{"formula": "Ga₂Al₂P₃As", "sg": "Amm2", "case": "+5.4% shear, axes [001] and [010]", "xc": "SCAN", "harmonic mean of the directional hole effective masses [mₑ]": 0.290, "ΔE vs. the undeformed cell [meV/atom]": 12.77, "shearing stress (τ) [GPa]": 3.573}
{"formula": "Ca2HfO4", "sg": "Pbam", "xc": "BLYP", "harmonic mean of the directional hole effective masses [mₑ]": 1.496}
{"formula": "Mg₅ZnO₆", "sg": "C2/m", "case": "under uniaxial strain of -3.6% in the [100] direction, other dimensions fixed", "xc": "DFT-LDA", "harmonic mean of the directional hole effective masses [mₑ]": 1.764, "ΔE vs. the undeformed cell [meV/atom]": 13.17, "σ (uniaxial, tension positive) [GPa]": -13.61}
{"formula": "MgZnSe₂", "sg": "Cm", "xc": "DFT-LDA", "harmonic mean of the directional hole effective masses [mₑ]": 0.343}
{"formula": "gamma-tin difluoride", "sg": "P4₁2₁2", "case": "+4.5% uniaxial strain parallel to [001]", "xc": "DFT-LDA", "harmonic mean of the directional hole effective masses [mₑ]": 1.848}
{"formula": "rock-salt CsF", "sg": "Fm-3m", "xc": "r2SCAN meta-GGA", "harmonic mean of the directional hole effective masses [mₑ]": 2.002}
{"formula": "Y₆ScAlN₈", "sg": "C2/m", "xc": "RPBE", "remark": "doubtful: the gap is so narrow that the bands may be inverted", "harmonic mean of the directional hole effective masses [mₑ]": 0.391}
{"formula": "HgZnSiSe₂S₂", "sg": "P4̄", "case": "+3% (110) biaxial strain, out-of-plane dimension fixed", "xc": "optB86b-vdW", "harmonic mean of the directional hole effective masses [mₑ]": 0.627}
{"formula": "YGa₂Al₃N₆", "sg": "P3m1", "xc": "RPBE", "harmonic mean of the directional hole effective masses [mₑ]": 0.866}
{"formula": "W₃MoSe₅Te₃", "sg": "Pm", "case": "+3.6% shear, axes [010] and [001]", "xc": "DFT (PBE)", "remark": "doubtful", "harmonic mean of the directional hole effective masses [mₑ]": 1.050}
{"formula": "Ba₃SnTi₂O₉", "sg": "P4/mmm", "case": "under uniaxial strain of +1.6% in the [001] direction, other dimensions fixed", "xc": "DFT (PBE)", "harmonic mean of the directional hole effective masses [mₑ]": 1.305, "ΔE vs. the undeformed cell [meV/atom]": 2.531, "σ (uniaxial, tension positive) [GPa]": 3.953}
{"formula": "SnGe3Se4", "sg": "Pm", "xc": "GLLB-SC", "harmonic mean of the directional hole effective masses [mₑ]": 0.379}